Simulation summary

We ran harmonic transition-state theory on RPBE//rev-vdW-DF2 on the reaction CCHCCHCH(C)O* → CCHCCCH(C)O* + H* on Ru(10-15) and found that its log10 of the forward rate constant in s⁻¹ (200 °C) is 5.8, its log10 of the forward rate constant in s⁻¹ (300 °C) is 7.3, its log10 of the forward rate constant in s⁻¹ (400 °C) is 8.3 and its log10 of the backward rate constant in s⁻¹ (300 °C, per site at unit coverages) is 7.7.
We ran harmonic transition-state theory on rev-vdW-DF2 on the loss of one I atom from adsorbed MoO2I2 to the Mo(110) surface, leaving MoO2I* and I*, at a carbon precoverage of 8.9 atoms per nm² (periodic surface cell of 1.12 square nanometres) (remark: this method missed its lab check on clean surfaces' barriers; the surface itself rearranges; the layer rearranges into a higher form than its reference, and a lower one may exist; it may split as it lands; the layer has a lower arrangement that the search missed; may include a further rebuilding of the surface) and found that its log10 of the forward rate constant in s⁻¹ (200 °C) is 9.8, its log10 of the forward rate constant in s⁻¹ (300 °C) is 10.2 and its log10 of the forward rate constant in s⁻¹ (400 °C) is 10.5.
When the reaction OSiO* → SiO* + O* on Ru/Si-terminated CsCl-type RuSi(110) is calculated with harmonic transition-state theory on RPBE//rev-vdW-DF2 (remark: the surface itself rearranges; a pose that displaces a surface atom is lower), the log10 of the forward rate constant in s⁻¹ (200 °C) is -1.0, the log10 of the forward rate constant in s⁻¹ (300 °C) is 1.4 and the log10 of the forward rate constant in s⁻¹ (400 °C) is 3.2.
We ran harmonic transition-state theory on rev-vdW-DF2 on the dissociation step *Rh(CH3)(CO)2 → *Rh(CO)2 + *CH3 on the (111) facet of Rh (remark: this method missed its lab check on barriers) and found that its log10 of the forward rate constant in s⁻¹ (200 °C) is 10.0, its log10 of the forward rate constant in s⁻¹ (300 °C) is 10.4, its log10 of the forward rate constant in s⁻¹ (400 °C) is 10.7 and its log10 of the backward rate constant in s⁻¹ (300 °C, per site at unit coverages) is 9.3.
We ran harmonic transition-state theory on rev-vdW-DF2 on the dissociation step *CH3C(O)NC → *CH3CO + *CN on the (111) facet of Cu (remark: this method missed its lab check on barriers) and found that its log10 of the forward rate constant in s⁻¹ (200 °C) is 0.6, its log10 of the forward rate constant in s⁻¹ (300 °C) is 2.7, its log10 of the forward rate constant in s⁻¹ (400 °C) is 4.2 and its log10 of the backward rate constant in s⁻¹ (300 °C, per site at unit coverages) is 4.9.
When the reaction CCH2CH2CCCH2CHC* + O* → CCH2CH2CCCHCHC* + OH* on the Ir(111) surface is calculated with harmonic transition-state theory on RPBE//rev-vdW-DF2 (remark: a much lower path may exist), the log10 of the forward rate constant in s⁻¹ (200 °C, per site at unit coverages) is -0.5, the log10 of the forward rate constant in s⁻¹ (300 °C, per site at unit coverages) is 2.0, the log10 of the forward rate constant in s⁻¹ (400 °C, per site at unit coverages) is 3.7 and the log10 of the backward rate constant in s⁻¹ (300 °C, per site at unit coverages) is 3.0.
We ran harmonic transition-state theory on optB88-vdW//rev-vdW-DF2 on *MoO(OH) → *MoO + *OH on β-Mo2N(001) (Mo/N-terminated) (remark: the same calculation in rev-vdW-DF2 missed its lab check on barriers) and found that its log10 of the forward rate constant in s⁻¹ (200 °C) is -2.2, its log10 of the forward rate constant in s⁻¹ (300 °C) is 0.5, its log10 of the forward rate constant in s⁻¹ (400 °C) is 2.3 and its log10 of the backward rate constant in s⁻¹ (300 °C, per site at unit coverages) is 12.0.